formula & symmetry & system & theory & remark & result \\
\hline
ordered W$_{0.25}$Mo$_{0.75}$STe & #6 & neutral S vacancy (site 1 of 4), 24-atom cell, chemical potentials of the pure elements & LDA & doubtful: it includes the strain energy of another functional's geometry & defect formation energy 4.19 eV \\
GaSe & - & sheet & LDA & - & VBM depth below vacuum 5.92 eV \\
ordered Sn$_{0.5}$Ge$_{0.5}$O$_2$(100) surface & #65 & 6.5 Å thick layer & PBEsol & - & calculated band gap 1.16 eV \\
ScNbCo2Sb2 & R3m & - & PET-OMat-S (machine-learned potential) & - & cell volume per atom 18.2 Å3/atom \\
Ti3CN2 & P-3m1 & neutral C vacancy, 24-atom cell & LDA & - & density of states within about 0.4 eV of the Fermi energy 0.384 states/eV per atom \\
ZnSnO3 & R32 & - & r2SCAN+D3(BJ) & - & m$_e$* 0.22 m_0 \\
shandite-type Ni3Sn2S2 & R-3m & - & PBEsol & doubtful & density of states within about 0.4 eV of the Fermi energy 0.484 states/eV per atom \\
tetragonal lanthanum oxyfluoride & #129 & neutral F vacancy, cell size N$_{atoms}$ = 24 & HSE06@PBE & - & calculated largest energy gap near the Fermi level 3.926 eV; calculated energy gap between occupied and unoccupied states 1.353 eV; total spin moment per cell 1 Bohr magnetons; highest spin magnetic moment among all atomic sites 0.046 Bohr magnetons \\
CrO$_4$Ti & #31 & - & PET-OMat-S (machine-learned potential) & - & cell volume per atom 11.3 Å3/atom \\
rock-salt TiN & Fm-3m & (110) surface, 9.0 Å film & BLYP & - & density of states within about 0.2 eV of the Fermi energy 0.432 states/eV per atom \\
ordered Ge$_{0.5}$Sn$_{2.5}$N$_4$ & #6 & - & WC & doubtful: the gap is so narrow that the bands may be inverted & m$_e$* 0.12 m_0 \\
sodium lanthanum oxide (NaLaO$_2$) & #141 & - & PBE & - & E$_{form}$ -2.66 eV atom⁻¹ \\